1. CdZnIn4O8 [F-43m], +1.5% uniaxial strain along [001]: HSE06@PBE theoretical band gap 2.54 eV
2. rhombohedral antimony, (0001) plane strained biaxially by +2%: SevenNet-0 (machine-learned potential) softest optical mode frequency at q = 0 (negative if unstable) 88.08 1/cm
3. InAlN2 [P3m1], +1% biaxial strain in the (0001) plane: MACE-MPA-0 (machine-learned potential) V/N 13.4 A^3/atom
4. CaCl2-type calcium bromide [Pnnm]: GGA-PBEsol isotropic shear modulus μ (Hill approximation) 10.38 GPa, isotropic Young's modulus in the Voigt–Reuss–Hill (VRH) scheme 26.76 GPa, ν (Hill average) 0.289, speed of sound (longitudinal, polycrystalline) 3.177 km s⁻¹, vt (polycrystal) 1.730 km s⁻¹